Calculated properties

compound & space group & case & method & E$_{ads}$(CO) on a metal or metalloid ion [eV] & E$_{ads}$(H$_{2}$O) on a metal or metalloid ion [eV] \\
\hline
Ba2CeRuO6 & Fm-3m & (100) surface, on: cation & r²SCAN & -1.29 & -0.79 \\